formula & symmetry & system & functional & theoretical E_g [eV] \\
\hline
ZnCd5Se3TeS2 & Pm & - & HSE06 & 1.35 \\
PdRhHf4 & Cmmm, orthorhombic & (100) surface, 4.6 Å film & r2SCAN & 0.00 \\